Calculated properties

Q: What does LAK on r²SCAN geometries give for the 98 O atoms in amorphous mixed oxide of indium, gallium and zinc in the atomic proportions 3:1:1 (quenched sample no. 1, free of defects) (remark: such values missed their lab check; a learned potential made the glass)?
A: The mean absolute ¹⁷O NQCC (C_Q) over all O nuclei is 2.98 MHz, the mean absolute ¹⁷O quadrupolar coupling constant C_Q over the 37 sites coordinated by 3 metal atoms is 4.11 MHz and the mean absolute ¹⁷O quadrupolar coupling constant C_Q over the 61 sites coordinated by 4 metal atoms is 2.30 MHz.

Q: What does r²SCAN + T-matrix and Boltzmann transport give for a substitutional oxygen impurity in Si (silicon) (charge state 0, off-center O resembling a vacancy-interstitial pair, defect density 1e20 cm⁻³) (remark: this method missed its lab check)?
A: The average rate of phonon scattering by defects at 1 THz is 0.90 ns⁻¹, the average rate of phonon scattering by defects at 1.5 THz is 9.6 ns⁻¹, the average rate of phonon scattering by defects at 2 THz is 180 ns⁻¹, the average rate of phonon scattering by defects at 3 THz is 59 ns⁻¹, the average rate of phonon scattering by defects at 4 THz is 120 ns⁻¹ and the average rate of phonon scattering by defects at 6 THz is 150 ns⁻¹.

Q: What does HISS give for Li on Zn's site in wurtzite ZnO [P63mc] (net spin 1 μB at charge 0 and 0 μB at charge -1) (remark: this level is far from its measurements; such barriers missed their lab check, and real ones can be far lower)?
A: The classical barrier to electron trapping by the defect in charge state 0, from configuration-coordinate curves is 0.41 eV.

Q: What does binary-encounter-Bethe (BEB) theory on Hartree-Fock orbitals with an ωB97M-V threshold give for gaseous ZnEt2(OMe2) (name: (dimethyl ether)diethylzinc) (remark: not checked against measurements)?
A: The maximum total electron-impact ionization cross section is 21.5 Å² and the electron energy at the peak of the ionisation cross section is 78 eV.

Task: estimate the r²SCAN ΔSCF on r²SCAN+rVV10 geometries result for a surface Si atom (bonded to 3 Co and 3 Si, and to F of the adsorbate; 0.1 Å above the adsorbate-free surface's top heavy atom) beside reacted hexafluorobutadiene (split into C4F5 (on Co and Si) and F (on Si)) on Si-terminated bare CoSi$_{2}$(111) surface (outermost trilayer Si-Co-Si) (surface coverage 0.91 nm⁻²) (remark: its lab check passed, but had no case like this; other products may be lower).
Answer: Fermi-referenced Si 2p3/2 XPS binding energy calibrated to a single measured peak 99.83 eV, Si 2p3/2 binding energy shift relative to the substrate peak 0.44 eV, Si 2p3/2 initial-state shift vs. the substrate line 0.30 eV and ΔBE_final(Si 2p3/2) vs. substrate peak 0.14 eV

Q: What does HSE06-D3(BJ)//r²SCAN+rVV10 give for the etch step *GeF2 + HCl(g) → *GeF2-Cl + H (on 1 O) (HCl splitting its H-Cl bond) on fluorinated rutile GeO2(110), with 5.6 terminal F and 5.6 bridging F per nm² (at a site with one Ge that starts bonded to O at 1.84, O at 1.84, O at 1.86, O at 1.86, F at 1.92 and F at 1.92 Å, 1.07 nm² cell) (remark: not checked against measurements; sensitive to the slab's thickness)?
A: The E$_{ads}$ = E(surface + reactant) − E(surface) − E(reactant) is -0.27 eV.

Task: estimate the r²SCAN with HSE06 band edges result for a cobalt-for-gallium substitution in rhombohedral ZnInGaO$_{4}$ (indium gallium zinc oxide) [R3m] (remark: such peaks were too low in GaN; this method missed its lab check on levels).
Answer: luminescence peak if a centre of charge +1 captures an electron radiatively 0.78 eV

Q: What does ωB97M-V without VV10//ωB97X-D3(BJ) give for gaseous Ru(O2CH)2 (name: bis(formato)ruthenium)?
A: The permanent dipole moment is 0.00 D.

Q: What does r²SCAN on HSE06 geometries give for a complex of an oxygen vacancy and a carbon-for-silicon substitution in low quartz (silica) (charge -1, spin 1/2, about C1 symmetry, nucleus: C with 2 O at 1.35 to 1.38 Å and 1 Si at 1.87 Å, part of the defect and with the most spin) (remark: in a test radical the isotropic part was over 25% off the all-electron value)?
A: The isotropic ¹³C hyperfine coupling constant is 149 MHz and the b(¹³C) (where A∥ = a + 2b) is 77.9 MHz.

Q: What does ωB97M-V/SMD//B3LYP-D4 with no outer waters give for the reaction [Cu(C$_{2}$H$_{3}$N$_{3}$)(H$_{2}$O)$_{2}$]⁺ + C$_{2}$H$_{3}$N$_{3}$ ⇌ [Cu(C$_{2}$H$_{3}$N$_{3}$)$_{2}$]⁺ + 2 H$_{2}$O in water (ligand, in any protonation state: 1,2,4-triazole) (remark: this method missed its lab check; the method's mean absolute error on like measurements is 8.1 log units)?
A: The log stability constant (log₁₀ K) at 25 °C is 4.5 and the Δ$_{r}$G⦵(25 °C) is -25.6 kJ/mol.

Q: What does ωB97M-V//ωB97X-D3(BJ) give for the gas-phase dissociation AlMe2(nPr)⁺ → AlMe2⁺ + nPr (remark: not checked against measurements)?
A: The reaction energy for dissociation at 0 K is 1.16 eV.

Task: estimate the HSE06 on r²SCAN geometries result for an O atom (bonded to 4 Zn; 3.46 Å from the defect) at an O vacancy (charge 0; the missing O was bonded to 3 In and 1 Zn; nearest metals Zn at 1.8 Å, In at 2.0 Å, In at 2.5 Å, In at 2.7 Å and Zn at 2.8 Å) in amorphous In-Zn-O with In:Zn = 1:1 (remark: such values missed their lab check; a learned potential made the glass).
Answer: oxygen-17 quadrupolar coupling C_Q 2.72 MHz